Computed values

## Re3Si4 (I4/mmm, #139)
r2SCAN results
remark: without LO-TO splitting
maximum zone-center phonon frequency (no LO-TO splitting): 436 cm⁻¹

## CaCu2Sn2 (C2/m)
MACE-MPA-0 (machine-learned potential) results
remark: without LO-TO splitting
maximum zone-center phonon frequency (no LO-TO splitting): 195 cm⁻¹

## Ba4Ge3O10 (I4/mmm, #139), +1.5% strain along the [110] axis, no transverse cell relaxation
r2SCAN results
lowest zone-center optical phonon frequency (negative if imaginary): 63.78 cm⁻¹

## TiW3 (P4/mmm)
EAM (force field) results
remark: without LO-TO splitting
maximum zone-center phonon frequency (no LO-TO splitting): 299 cm⁻¹

## ZnRh2Nb (Fm-3m, #225)
r2SCAN results
calculated electronic band gap: 0.00 eV

## BiSb5WO12 (P1, #1)
MACE-MPA-0 (machine-learned potential) results
volume: 17.1 Å³ per atom

## Al4MgY (F-43m, #216)
PBEsol results
remark: without LO-TO splitting
maximum zone-center phonon frequency (no LO-TO splitting): 406 cm⁻¹

## MoS3 (Imma), +2% biaxial strain in the (001) plane, other dimensions held
CHGNet 0.3.0 (machine-learned potential) results
remark: without LO-TO splitting
maximum zone-center phonon frequency (no LO-TO splitting): 437 cm⁻¹

## GaRh7 (Fm-3m, #225), +2.4% [001] uniaxial strain
GFN1-xTB (tight binding) results
lowest zone-center optical phonon frequency (negative if imaginary): 102.7 cm⁻¹

## Rb3FrSe2 (P-4m2, #115)
PBEsol results
mean high-frequency relative permittivity: 3.598
isotropically averaged refractive index n(λ → ∞): 1.897

## MgGeS2 (R-3m, #166)
TASK results
m_h* (harmonic average over directions): 0.459 m₀

## Hf2ZrSSe5 (P3m1, #156)
rVV10 results
m_h* (harmonic average over directions): 0.264 m₀
polycrystalline shear modulus in the Voigt-Reuss-Hill approximation: 23.33 GPa
E_VRH: 57.68 GPa
elastic tensor component C11: 114.5 GPa
elastic tensor component C12: 24.46 GPa

## CSe2 (C2221, #20)
r2SCAN results
remark: without LO-TO splitting
maximum zone-center phonon frequency (no LO-TO splitting): 662 cm⁻¹

## FeMnCa4N4 (Cm, #8)
HSE06 results
remark: not the ground state; doubtful
volume: 15.7 Å³ per atom

## HfPtCu2 (P4/mmm)
SCAN results
calculated electronic band gap: 0.00 eV

## GaInTiY (F-43m, #216), at the lattice parameters of YScInGa
PBEsol+DMFT results
max. long-lived d moment (PM state): 1.114 μB
max. instantaneous d moment: 1.902 μB
quasiparticle mass enhancement: 2.027